DFT results

Crystal; Space group; System; Theory; Remark; Result; experiment
ZrO2; P42/nmc; -; rigid-ion Morse (force field); doubtful: this method may have relaxed the cell to another structure than the given one; "Hill shear modulus 162.0 GPa; Hill Young's modulus E_H 412.6 GPa; elastic constant C11 507.3 GPa; elastic constant C12 284.9 GPa; elastic constant C13 118.6 GPa; elastic constant C33 673.5 GPa"; "Young's modulus 205 GPa (298 K, partially stabilised with 3 mol% Y2O3); ZrO2 (phase not stated): shear modulus 95 GPa (ceramic, 298 K, dense, CaO-stabilised)"
3C-BaRuO3; -; -; SevenNet-0 (machine-learned potential); -; "Hill shear modulus 53.20 GPa; Hill Young's modulus E_H 141.6 GPa; elastic constant C11 186.8 GPa; elastic constant C12 115.2 GPa; elastic constant C44 69.44 GPa; Voigt-Reuss-Hill Poisson ratio ν_VRH 0.330"; -
InAl2P3; P3m1; -; DFT-PBE; -; "Hill shear modulus 40.69 GPa; Hill Young's modulus E_H 103.2 GPa; elastic constant C11 135.5 GPa; elastic constant C12 47.10 GPa; elastic constant C13 39.07 GPa"; -
ordered SrI0.25Cl1.75; #6; -; DFT (LDA); -; "Hill shear modulus 16.81 GPa; Hill Young's modulus E_H 44.93 GPa; Voigt-Reuss-Hill Poisson ratio ν_VRH 0.336; longitudinal sound speed in the polycrystalline material 4.102 km s⁻¹; speed of sound (shear waves, polycrystal) 2.038 km s⁻¹"; -
MgZnIn4O8; #216; -; SevenNet-0+D3(BJ) (machine-learned potential); -; "Hill shear modulus 48.42 GPa; Hill Young's modulus E_H 130.1 GPa; elastic constant C11 187.9 GPa; elastic constant C12 113.7 GPa; elastic constant C44 57.85 GPa; Voigt-Reuss-Hill Poisson ratio ν_VRH 0.343"; -
rhombohedral graphite (C); #166; -; rev-vdW-DF2; -; "Hill shear modulus 116.9 GPa; Hill Young's modulus E_H 281.6 GPa; elastic constant C11 1060 GPa; elastic constant C12 189.4 GPa; elastic constant C13 -3.91 GPa; elastic constant C33 40.52 GPa"; C (diamond, Fd-3m): shear modulus 540 GPa, Young's modulus 1000 GPa
MnCuV2O7; #5; -; SevenNet-l3i5 (machine-learned potential); -; "Hill shear modulus 23.09 GPa; Hill Young's modulus E_H 60.08 GPa"; -
ordered Nb0.5Ta0.5C; #123; -; PET-MAD-S 1.6 (machine-learned potential); -; "Hill shear modulus 134.1 GPa; Hill Young's modulus E_H 337.9 GPa; elastic constant C11 401.8 GPa; elastic constant C12 231.9 GPa; elastic constant C13 67.75 GPa; elastic constant C33 574.8 GPa"; -
stannite Cu2HgSiTe4; #121; -; DFT (r2SCAN); -; "Hill shear modulus 24.03 GPa; Hill Young's modulus E_H 62.72 GPa; elastic constant C11 74.59 GPa; elastic constant C12 42.61 GPa; elastic constant C13 44.23 GPa"; -
AuCuSn2; #51; -; PET-OMat-S (machine-learned potential); -; "Hill shear modulus 22.18 GPa; Hill Young's modulus E_H 60.32 GPa"; -
Y2AlN3; #164; at 10 GPa; PET-OMat-S (machine-learned potential); -; "Hill shear modulus 104.4 GPa; Hill Young's modulus E_H 268.1 GPa; elastic constant C11 340.2 GPa; elastic constant C12 153.2 GPa; elastic constant C13 122.4 GPa; elastic constant C33 386.9 GPa"; -
hexagonal CdTe; -; -; DFT-PBE; -; "Hill shear modulus 12.99 GPa; Hill Young's modulus E_H 34.68 GPa; elastic constant C11 53.37 GPa; elastic constant C12 28.33 GPa; elastic constant C13 22.38 GPa"; CdTe (F-43m): shear modulus 14.2 GPa, Young's modulus 36.5 GPa
Al4C2TeSe; R3m; -; PET-OMAD-S (machine-learned potential); -; "Hill shear modulus 36.65 GPa; Hill Young's modulus E_H 94.09 GPa; elastic constant C11 165.4 GPa; elastic constant C12 46.28 GPa; elastic constant C13 33.91 GPa; elastic constant C33 109.2 GPa"; -
WVO4; #30; -; SevenNet-0 (machine-learned potential); -; "Hill shear modulus 40.31 GPa; Hill Young's modulus E_H 112.0 GPa; Voigt-Reuss-Hill Poisson ratio ν_VRH 0.389; longitudinal sound speed in the polycrystalline material 5.554 km s⁻¹; speed of sound (shear waves, polycrystal) 2.363 km s⁻¹; Debye temperature from elastic wave velocities 352.8 K"; -
Fe7Ni; #12; -; PET-OMat-S (machine-learned potential); -; "Hill shear modulus 73.95 GPa; Hill Young's modulus E_H 188.6 GPa"; -
Tl2ZnTiS4; #12; -; PET-MAD-S 1.6 (machine-learned potential); -; "Hill shear modulus 17.23 GPa; Hill Young's modulus E_H 44.46 GPa; Voigt-Reuss-Hill Poisson ratio ν_VRH 0.290; longitudinal sound speed in the polycrystalline material 3.086 km s⁻¹; speed of sound (shear waves, polycrystal) 1.678 km s⁻¹; Debye temperature from elastic wave velocities 198.7 K"; -